Simulation summary

Compound & Case & Method & Remark & Result \\
\hline
free-standing ($\bar{1}$11) slab of monoclinic (P21/c) ZrO$_{2}$ with 6 cation layers & bare, defects per 44 Å²: 2 In on Zr and 1 V_O, dopant position: cation layer 1 (surface) & LDA on r2SCAN+rVV10 geometries & not checked against measurements & solution energy per In from bixbyite-type (C-type) In$_{2}$O$_{3}$, precipitating monoclinic ZrO$_{2}$ 0.148 eV per In; change in vacuum-level discontinuity on dopant incorporation (surface near the dopants minus remote surface) -0.43 eV \\
a free-standing (110) film of 6 cation layers cut from rutile (P42/mnm) TiO2 & 2×1 cell, bare, doped with 2 In for Ti and 1 O vacancy per 38 Å² cell, dopants in the second cation layer & PBEsol on r2SCAN+rVV10 geometries & not checked against measurements & solution energy (taking up bixbyite In2O3 and giving off rutile TiO2) 1.130 eV per In; change in vacuum-level discontinuity on dopant incorporation (surface near the dopants minus remote surface) -0.27 eV \\